Calculated properties

Compound & Space group & System & Method & Remark & Result \\
\hline
orthorhombic Ba$_3$Pb$_5$ & #63 & r2SCAN structure, axes b < a < c & r2SCAN+SOC + Boltzmann transport with a constant relaxation time & the same calculation in r2SCAN missed its lab check on Hall coefficients for a constant mean free path & ordinary R$_H$ at 295 K (H ∥ a, low-field limit, negative if electron-like) 20.8 ×10⁻¹⁰ m³/C; low-field Hall coefficient R$_0$ for H ∥ b at T = 295 K 35.1 ×10⁻¹⁰ m³/C; R$_H$ (ordinary, B → 0, B ∥ c, T = 295 K, negative if electron-like) 11.7 ×10⁻¹⁰ m³/C; orientationally averaged weak-field ordinary Hall coefficient at 295 K 22.5 ×10⁻¹⁰ m³/C \\
tetragonal Ca$_5$Pt$_3$ & #140 & r2SCAN structure & HSE06 + Boltzmann transport with a constant mean free path & the same calculation in r2SCAN missed its lab check & ordinary R$_H$ at 295 K (H ∥ a, low-field limit, negative if electron-like) -0.423 ×10⁻¹⁰ m³/C; R$_H$ (ordinary, B → 0, B ∥ c, T = 295 K, negative if electron-like) -3.73 ×10⁻¹⁰ m³/C; orientationally averaged weak-field ordinary Hall coefficient at 295 K -1.52 ×10⁻¹⁰ m³/C \\
face-centered tetragonal In & - & - & RPBE + Boltzmann transport with electron-phonon scattering & the same calculation in r2SCAN missed its lab check on Hall coefficients for a constant mean free path; the functionals disagree on the Hall coefficient's sign & ordinary R$_H$ at 295 K (H ∥ a, low-field limit, negative if electron-like) -0.229 ×10⁻¹⁰ m³/C; R$_H$ (ordinary, B → 0, B ∥ c, T = 295 K, negative if electron-like) 0.086 ×10⁻¹⁰ m³/C; orientationally averaged weak-field ordinary Hall coefficient at 295 K -0.124 ×10⁻¹⁰ m³/C; Hall mobility μ$_H$ limited by electron-phonon scattering (T = 295 K, from orientationally averaged quantities) 1.1 cm² V⁻¹ s⁻¹ \\
1T-TiSe$_2$ & - & r2SCAN structure & LAK + Boltzmann transport with a constant relaxation time & the same calculation in r2SCAN missed its lab check on Hall coefficients for a constant mean free path; without dispersion, so weakly bound layers or chains may lie too far apart; it has a gap, or nearly one, in some functional, so may be no metal; the lattice has imaginary phonons at 295 K in one or more functionals; the mean Hall coefficient's sign depends on the scattering that is assumed; so anisotropic that a polycrystal's value can lie far from the mean & ordinary R$_H$ at 295 K (H ∥ a, low-field limit, negative if electron-like) -47.3 ×10⁻¹⁰ m³/C; R$_H$ (ordinary, B → 0, B ∥ c, T = 295 K, negative if electron-like) 266 ×10⁻¹⁰ m³/C; orientationally averaged weak-field ordinary Hall coefficient at 295 K 57.1 ×10⁻¹⁰ m³/C \\
orthorhombic HfRhSi & #62 & r2SCAN structure, axes b < a < c & HSE06 + Boltzmann transport with a constant relaxation time & the same calculation in r2SCAN missed its lab check on Hall coefficients for a constant mean free path; a component's sign depends on the scattering that is assumed & ordinary R$_H$ at 295 K (H ∥ a, low-field limit, negative if electron-like) -0.355 ×10⁻¹⁰ m³/C; low-field Hall coefficient R$_0$ for H ∥ b at T = 295 K 2.68 ×10⁻¹⁰ m³/C; R$_H$ (ordinary, B → 0, B ∥ c, T = 295 K, negative if electron-like) 0.491 ×10⁻¹⁰ m³/C; orientationally averaged weak-field ordinary Hall coefficient at 295 K 0.940 ×10⁻¹⁰ m³/C \\
Rh3Te2 & Cmcm & r2SCAN structure, axes a < c < b & LAK + Boltzmann transport with a constant mean free path & the same calculation in r2SCAN missed its lab check; the mean Hall coefficient's sign depends on the scattering that is assumed; so anisotropic that a polycrystal's value can lie far from the mean & ordinary R$_H$ at 295 K (H ∥ a, low-field limit, negative if electron-like) -4.35 ×10⁻¹⁰ m³/C; low-field Hall coefficient R$_0$ for H ∥ b at T = 295 K 1.05 ×10⁻¹⁰ m³/C; R$_H$ (ordinary, B → 0, B ∥ c, T = 295 K, negative if electron-like) 1.23 ×10⁻¹⁰ m³/C; orientationally averaged weak-field ordinary Hall coefficient at 295 K -0.692 ×10⁻¹⁰ m³/C \\
ScRe2O6 & P21/c & r2SCAN structure, axes b < c < a & r2SCAN + Boltzmann transport with a constant relaxation time & this method missed its lab check on Hall coefficients for a constant mean free path; so anisotropic that a polycrystal's value can lie far from the mean & orientationally averaged weak-field ordinary Hall coefficient at 295 K -6.28 ×10⁻¹⁰ m³/C \\
cubic LuCu$_5$ & - & r2SCAN structure & HSE06 + Boltzmann transport with a constant relaxation time & the same calculation in r2SCAN missed its lab check on Hall coefficients for a constant mean free path & ordinary R$_H$ (295 K, B → 0) 1.92 ×10⁻¹⁰ m³/C \\
cubic Cs & #225 & r2SCAN structure & HSE06 + Boltzmann transport with a constant mean free path & the same calculation in r2SCAN missed its lab check & ordinary R$_H$ (295 K, B → 0) -7.41 ×10⁻¹⁰ m³/C \\
trigonal CaAl$_2$Ge$_2$ & #164 & r2SCAN structure & r2SCAN+SOC + Boltzmann transport with a constant relaxation time & the same calculation in r2SCAN missed its lab check on Hall coefficients for a constant mean free path; its Fermi surface is small, so slight doping could change this greatly; the mean Hall coefficient's sign depends on the scattering that is assumed; so anisotropic that a polycrystal's value can lie far from the mean & ordinary R$_H$ at 295 K (H ∥ a, low-field limit, negative if electron-like) 10.3 ×10⁻¹⁰ m³/C; R$_H$ (ordinary, B → 0, B ∥ c, T = 295 K, negative if electron-like) -36.6 ×10⁻¹⁰ m³/C; orientationally averaged weak-field ordinary Hall coefficient at 295 K -5.32 ×10⁻¹⁰ m³/C \\
hexagonal CaGaSn & #194 & r2SCAN structure & HSE06 + Boltzmann transport with a constant mean free path & the same calculation in r2SCAN missed its lab check; a component's sign depends on the scattering that is assumed & ordinary R$_H$ at 295 K (H ∥ a, low-field limit, negative if electron-like) -41.5 ×10⁻¹⁰ m³/C; R$_H$ (ordinary, B → 0, B ∥ c, T = 295 K, negative if electron-like) -35.5 ×10⁻¹⁰ m³/C; orientationally averaged weak-field ordinary Hall coefficient at 295 K -39.5 ×10⁻¹⁰ m³/C \\
hexagonal NaPt$_3$B & #191 & r2SCAN structure & LAK + Boltzmann transport with a constant relaxation time & the same calculation in r2SCAN missed its lab check on Hall coefficients for a constant mean free path; a component's sign depends on the scattering that is assumed & ordinary R$_H$ at 295 K (H ∥ a, low-field limit, negative if electron-like) -0.903 ×10⁻¹⁰ m³/C; R$_H$ (ordinary, B → 0, B ∥ c, T = 295 K, negative if electron-like) -1.02 ×10⁻¹⁰ m³/C; orientationally averaged weak-field ordinary Hall coefficient at 295 K -0.941 ×10⁻¹⁰ m³/C \\
gamma''-NbNi$_3$ & #139 & r2SCAN structure & LAK + Boltzmann transport with a constant mean free path & the same calculation in r2SCAN missed its lab check & ordinary R$_H$ at 295 K (H ∥ a, low-field limit, negative if electron-like) 1.15 ×10⁻¹⁰ m³/C; R$_H$ (ordinary, B → 0, B ∥ c, T = 295 K, negative if electron-like) 0.610 ×10⁻¹⁰ m³/C; orientationally averaged weak-field ordinary Hall coefficient at 295 K 0.968 ×10⁻¹⁰ m³/C \\
L12 LuPt3 & Pm-3m & - & RPBE + Boltzmann transport with electron-phonon scattering & the same calculation in r2SCAN missed its lab check on Hall coefficients for a constant mean free path & ordinary R$_H$ (295 K, B → 0) 2.75 ×10⁻¹⁰ m³/C; 295 K carrier Hall mobility (phonon scattering only) 16 cm² V⁻¹ s⁻¹ \\
MAX-phase Ti$_2$GaC & - & r2SCAN structure & r2SCAN+SOC + Boltzmann transport with a constant relaxation time & the same calculation in r2SCAN missed its lab check on Hall coefficients for a constant mean free path; the mean Hall coefficient's sign depends on the scattering that is assumed; so anisotropic that a polycrystal's value can lie far from the mean & ordinary R$_H$ at 295 K (H ∥ a, low-field limit, negative if electron-like) -3.45 ×10⁻¹⁰ m³/C; R$_H$ (ordinary, B → 0, B ∥ c, T = 295 K, negative if electron-like) 0.816 ×10⁻¹⁰ m³/C; orientationally averaged weak-field ordinary Hall coefficient at 295 K -2.03 ×10⁻¹⁰ m³/C \\
tetragonal YPd$_2$Si$_2$ & #139 & r2SCAN structure & r2SCAN+SOC + Boltzmann transport with a constant mean free path & the same calculation in r2SCAN missed its lab check & ordinary R$_H$ at 295 K (H ∥ a, low-field limit, negative if electron-like) 1.29 ×10⁻¹⁰ m³/C; R$_H$ (ordinary, B → 0, B ∥ c, T = 295 K, negative if electron-like) -1.03 ×10⁻¹⁰ m³/C; orientationally averaged weak-field ordinary Hall coefficient at 295 K 0.520 ×10⁻¹⁰ m³/C \\